DFT results

When Mo self-diffusion along the Σ19 (116)[1-10] symmetric tilt grain boundary in bcc Mo is calculated with PBEsol (remark: the same calculation in r2SCAN missed its lab check), the Mo vacancy migration energy along [1-10] is 0.56 eV, the Mo vacancy migration energy along [33-1] is 2.09 eV and the activation energy for Mo self-interstitial migration along [1-10] is 0.77 eV.